{"formula": "Al2O3 on In3GaZn2O8 (both amorphous)", "case": "O vacancy with added NH (charge 0; 1.1 Å into the amorphous In3GaZn2O8 from the interface; nearest its centre are N at 0.5 Å, H at 0.5 Å and Ga at 2.1 Å) in a stack", "xc": "PBEsol on HSE06 geometries", "remark": "atoms' shifts narrowly missed their lab check; one small model of the interface", "initial-state Ga 2p binding-energy shift caused by the defect (one atom 3.4 Å from the defect's centre) [eV]": 0.12, "initial-state O 1s binding-energy shift caused by the defect (one atom 3.5 Å from the defect's centre) [eV]": -0.07, "initial-state Zn 2p binding-energy shift caused by the defect (one atom 3.5 Å from the defect's centre) [eV]": 0.00, "initial-state O 1s binding-energy shift caused by the defect (one atom 3.7 Å from the defect's centre) [eV]": -0.02, "initial-state In 3d binding-energy shift caused by the defect (one atom 3.7 Å from the defect's centre) [eV]": 0.04}
{"formula": "amorphous Al2O3 on amorphous InGaZnO4", "case": "Si on Ga's site with added H (charge +2; 2.2 Å into the amorphous InGaZnO4 from the interface; nearest its centre are O at 1.1 Å, Zn at 1.9 Å and O at 1.9 Å) in a stack", "xc": "PBEsol on HSE06 geometries", "remark": "atoms' shifts narrowly missed their lab check; one small model of the interface; includes a wider rearrangement of the stack", "initial-state Ga 2p binding-energy shift caused by the defect (one atom 3.2 Å from the defect's centre) [eV]": 0.25, "initial-state O 1s binding-energy shift caused by the defect (one atom 3.3 Å from the defect's centre) [eV]": 0.35, "initial-state O 1s binding-energy shift caused by the defect (mean over 2 atoms 3.4 Å from the defect's centre) [eV]": 0.21, "initial-state O 1s binding-energy shift caused by the defect (one atom 3.6 Å from the defect's centre) [eV]": 0.11, "initial-state In 3d binding-energy shift caused by the defect (one atom 3.6 Å from the defect's centre) [eV]": 0.06, "initial-state O 1s binding-energy shift caused by the defect (one atom 3.8 Å from the defect's centre) [eV]": 0.62}
{"formula": "HfO2 on InGa3Zn2O8 (both amorphous)", "case": "O vacancy with added F (charge +1; 0.8 Å into the amorphous InGa3Zn2O8 from the interface; nearest its centre are F at 0.0 Å, Ga at 1.9 Å and Zn at 2.0 Å) in a stack", "xc": "PBEsol on HSE06 geometries", "remark": "atoms' shifts narrowly missed their lab check; one small model of the interface; includes a wider rearrangement of the stack", "initial-state Ga 2p binding-energy shift caused by the defect (one atom 1.9 Å from the defect's centre) [eV]": 0.63, "initial-state Zn 2p binding-energy shift caused by the defect (one atom 2.0 Å from the defect's centre) [eV]": 0.36, "initial-state Hf 4f binding-energy shift caused by the defect (one atom 2.6 Å from the defect's centre) [eV]": 0.32, "initial-state O 1s binding-energy shift caused by the defect (one atom 2.6 Å from the defect's centre) [eV]": 0.28, "initial-state O 1s binding-energy shift caused by the defect (one atom 2.8 Å from the defect's centre, the lower in value of 2 sorts there) [eV]": 0.13, "initial-state O 1s binding-energy shift caused by the defect (one atom 2.8 Å from the defect's centre, the higher in value of 2 sorts there) [eV]": 0.30}